Calculated properties

Nb on Hf's site next to interstitial F in monoclinic HfO2 [P21/c] (in its lowest form at each charge) was studied in DD-r2SCAN (remark: the supercell may bias an open shell's anisotropy; not checked against measurements), where its dE_f/dε_∥ ((001) biaxial strain, tension positive, charge state +1, E_F = E_VBM) equals 61 meV/% and its dE_f/dε (uniaxial stress ∥ [100], tensile ε > 0, q = +1, E_F = E_VBM) equals 90 meV/%.
Within DD-r2SCAN, a C–Ge defect pair (C_{Si}–Ge_{Si}) in quartz (SiO2) [P3221] (minimum-energy configuration at every charge state) (remark: the supercell may bias an open shell's anisotropy; not checked against measurements) is found to have a dE_f/dε_∥ ((001) biaxial strain, tension positive, charge state +1, E_F = E_VBM) of 66 meV/%, a rate of change of the formation energy with uniaxial-stress tensile strain along [100], q = +1, Fermi energy at the valence band edge, lowest value over orientations of 2 meV/% and a maximum strain derivative of the defect formation energy over orientations, uniaxial tension along [100], charge state +1, Fermi level at the VBM of 73 meV/%.